First-principles data

α-cristobalite SiO2(101) with 4.9 single silanols per nm², band of the torsion of OH bonded to Si (2 modes per cell) at the reacting site before the step Hf-O-H* + HfCl4 → Hf-O-HfCl3* + HCl (earlier: HfCl4 binds at O-H and loses Cl as HCl, then H2O replaces the grafted group's Cl with OH, releasing HCl (three times)), 1.6 nm² cell / rev-vdW-DF2 (remark: such values missed their lab check in r2SCAN+rVV10) / intensity-weighted ⟨ν̃_harm⟩: 807 cm-1